In2Al3P2Sb3 (R3m), on the lattice of In2Al3As2Sb3 by DFT-r2SCAN → avg. NN distance r_NN 2.589 Å, average of the 4 shortest interatomic distances from the P site 2.583 Å
rock-salt CaO (Fm-3m), +3% uniaxial strain along [110], other dimensions held by DFT-r2SCAN → avg. NN distance r_NN 2.405 Å, minimum first-shell distance around Ca 2.405 Å, maximum distance from Ca to its first-shell neighbors 2.441 Å
HfTaNbC3 (P3m1), +2.4% biaxial strain in the (11-20) plane, other dimensions held by DFT-r2SCAN → avg. NN distance r_NN 2.274 Å, minimum first-shell distance around C 2.244 Å, maximum distance from C to its first-shell neighbors 2.364 Å
tin disulfide (Fd-3m), +1.8% shear strain between [001] and [110] by DFT-r2SCAN → avg. NN distance r_NN 2.575 Å, minimum first-shell distance around Sn 2.570 Å, maximum distance from Sn to its first-shell neighbors 2.586 Å
Ca4Pt (Pm-3m), on the lattice of Ca4Ni by DFT-r2SCAN → avg. NN distance r_NN 3.021 Å, average of the 6 shortest interatomic distances from the Pt site 2.789 Å
GeAs2Te4 (R-3m), +2.4% biaxial strain in the (0001) plane, other dimensions held by r2SCAN+rVV10 → avg. NN distance r_NN 2.907 Å, minimum first-shell distance around As 2.859 Å, maximum distance from As to its first-shell neighbors 3.034 Å
ZnMg3S3Se (R3m), on the lattice of CdMg3S3Se by DFT-r2SCAN → avg. NN distance r_NN 2.472 Å, average of the 4 shortest interatomic distances from the Zn site 2.447 Å
TiMnRhGe (F-43m), on the lattice of TiMnRhSn by DFT-r2SCAN (remark: doubtful) → avg. NN distance r_NN 2.673 Å, average of the 8 shortest interatomic distances from the Ge site 2.673 Å